At the HSE06 on r2SCAN geometries level, an In atom (bonded to 6 O; 2.48 Å from the defect) at interstitial H (charge +1; as a hydroxyl; nearest metals Zn at 2.2 Å, Zn at 2.4 Å, In at 2.5 Å, Ga at 2.7 Å and Ga at 2.8 Å) in amorphous InGaZnO4 (remark: such values missed their lab check, which had only other elements; a learned potential made the glass) shows a quadrupole coupling constant C_Q of ¹¹⁵In of 91 MHz.